DFT results

hydroxylated α-cristobalite SiO₂(101) (single silanols, 4.9 OH/nm²), C atom (in a molecule with no bond to the surface; bonded to H and 2 C; one of 2 alike) of intact adsorbed Pd(acac)2, coverage 0.61 per nm²; PBEsol ΔSCF on r²SCAN+rVV10 geometries (remark: not checked against measurements); core-level C 1s binding-energy shift (relative to C bonded to H and 2 C in gaseous Pd(acac)2) 0.47 eV
clean (0001)-oriented α-Al₂O₃ surface, C atom (bonded to 3 H and Si; one of 3 alike) of intact adsorbed SiMe3(NMe2), coverage 0.73 per nm²; r²SCAN ΔSCF on r²SCAN+rVV10 geometries (remark: not checked against measurements); shift in carbon 1s binding energy from its value for C bonded to 3 H and one Si in N,N-dimethyltrimethylsilylamine vapour -0.25 eV
hydroxylated (-111) surface of monoclinic HfO₂ with 2.3 terminal and 2.3 bridging OH groups per nm², C atom (bonded to 3 H and Si; one of 3 alike) of intact adsorbed SiMe3(OH), coverage 0.76 per nm²; PBEsol ΔSCF on r²SCAN+rVV10 geometries (remark: not checked against measurements); core-level C 1s binding-energy shift (relative to C bonded to 3 H and Si in gaseous SiMe3(OH)) -0.53 eV